Computed values

With PBEsol, we obtain for substitutional As on the Se site (next to 2 Nb and 1 W) in a sheet of NbWS2Se2 (+1.6% in-plane biaxial strain, 8.33% As doping) (remark: doubtful) a work function φ of 5.5 eV.
With RPBE, we obtain for an Ag2Al3(001) slab (C2/m, no. 12) (10.0 Å slab) a work function φ of 3.9 eV.
With r²SCAN, we obtain for a V2HfTa2C5(010) slab (Immm, no. 71) (4.4 Å slab) a work function φ of 3.3 eV.
Calculations on the (001) surface of rock-salt ZrN (Fm-3m) (13.8 Å film) with PBEsol yield a work function φ of 2.2 eV. Measurements on ZrN (Fm-3m) find a work function of 3.9 eV.
Calculations on a (110) film of IrV (thickness: approx. 8 Å) with PBE yield a work function φ of 4.8 eV.
Calculations on a Li2PtSb(110) slab (F-43m, no. 216) (18.0 Å slab) with PBEsol yield a work function φ of 4.1 eV.
With PBE, we obtain for a Sc4AlN5(100) slab (C2/m, no. 12) (13.6 Å slab) a work function φ of 3.2 eV.
With vdW-DF-C09, we obtain for a HfNb2CN2(10-10) slab (P-3m1, no. 164) (5.5 Å slab) a work function φ of 4.0 eV.